First-principles data

GGA-PBEsol run on CdZnS2 [P3m1, no. 156] finished: lowest q = 0 optical phonon frequency ν_opt (minus sign if imaginary) = 49.43 cm⁻¹, average ε_∞ = 6.185, directionally averaged long-wavelength refractive index = 2.487
HSEsol run on Cs4HFBr2 [Cmmm] finished: calculated energy band gap = 4.05 eV
Stillinger-Weber (force field) run on Mo2SeS3, sheet, -1.6% biaxial strain in its plane finished: lowest q = 0 optical phonon frequency ν_opt (minus sign if imaginary) = 136.3 cm⁻¹
GGA-PBE run on LaVTaO6 [P312] finished: mass density = 6.332 g/cm³, average nearest-neighbor distance ⟨d_NN⟩ = 2.013 Å, cell parameter a = 5.203 Å, c-axis length = 5.221 Å, ⟨d⟩ from the V site to its 6 NNs = 1.951 Å
PET-OMat-S (machine-learned potential) run on Pb2Si3C5 [P3m1] finished: ΔH_f = 0.69 eV atom⁻¹
GGA-PBE run on MgCdSn2O6 [R3], at 16 GPa (remark: without LO-TO splitting) finished: highest Γ-point phonon frequency = 675 cm⁻¹
GGA-PBEsol run on Li6SnWS8 [P-42m] finished: ΔH_f = -0.83 eV atom⁻¹
PET-OMat-S (machine-learned potential) run on HfZrNb2N4 [Pmm2], -2% biaxial strain in the (001) plane finished: strain energy per atom = 16.49 meV atom⁻¹, mean in-plane stress σ_∥ (positive = tensile) = -11.87 GPa
vdW-DF-cx run on HfV4S5Se5 [P3m1], at 4 GPa finished: magnetic moment per atom = 0.11 Bohr magnetons per atom
MACE-MPA-0 (machine-learned potential) run on LaTiGe3 [P63/mmc] finished: volume = 20.7 Å3/atom
rSCAN run on CsCl-type PdTi (remark: doubtful: it includes the strain energy of another functional's geometry) finished: ΔH_f = -0.46 eV atom⁻¹
GW (G₀W₀@PBE) run on MgZnO2 [P3m1, no. 156] finished: calculated energy band gap = 3.41 eV; vs expt.: Mg0.5Zn0.5O (alloy): band gap 4.5 eV (film)